DFT results

monoclinic hafnia (P21/c, no. 14), In replacing Hf next to an O vacancy (In_Hf–V_O), charge 0, spin 1/2, on the O site with 3 Hf at a mean 2.08 Å, about C1 symmetry, nucleus: O with 3 Hf at 2.10 to 2.21 Å and 1 In at 2.29 Å, 2.29 Å from the atom with the most spin / DD-PBE0 on HSE06 geometries (remark: this charge is never the stable one) / isotropic ¹⁷O hyperfine coupling a: -22.1 MHz / axial ¹⁷O hyperfine coupling b (A∥ = a + 2b): -3.29 MHz / quadrupole coupling eQVzz/h of ¹⁷O: -1.46 MHz / net spin on the atom (in its Voronoi cell): 0.029 electrons
α-quartz silica (P3221, no. 154), F replacing O next to Ge replacing Si (F_O–Ge_Si), charge 0, spin 1/2, about C1 symmetry, nucleus: O with 2 Si at 1.62 Å, 3.24 Å from the atom with the most spin / DD-PBE0 on HSE06 geometries / isotropic ¹⁷O hyperfine coupling a: -10.7 MHz / axial ¹⁷O hyperfine coupling b (A∥ = a + 2b): -1.99 MHz / quadrupole coupling eQVzz/h of ¹⁷O: -5.49 MHz / net spin on the atom (in its Voronoi cell): 0.024 electrons